Calculated properties

zinc silicon nitride(11-20) surface (R3m), thickness t = 7.6 Å; vdW-DF-cx; electron affinity 4.21 eV
ZrHf3N4 (C2/m); PBEsol; volume 11.4 Å³/atom
ZrSiC2(11-20) surface (R3m), thickness t = 9.9 Å; HSE06@PBE; ionization potential 3.98 eV
ordered SnS0.5Se1.5 (P3m1), Se_Sn^{0} defect (next to 6 Se), supercell of 24 atoms; PBE+D3(BJ); mean outward shift of the defect site's first shell of neighbours -0.033 Å; largest shift of a host atom 0.038 Å
ordered ZnS0.75Se0.25 (P3m1), V_S^{0} defect (site 1 of 3), 32-atom supercell, elemental reference states; LDA; formation energy 4.70 eV
TaNbO5(100) surface (Pmn21), thickness t = 5.8 Å; PBE; electron affinity 3.81 eV
Pb3Se2Te (C2/m), (010) surface, 20.2 Å film; r²SCAN; ionization potential 4.82 eV
RuNi2AgAl4 (R-3m), V_Ni^{0} defect, supercell of 32 atoms; PBE; density of states within about 0.4 eV of the Fermi level 0.325 states/eV per atom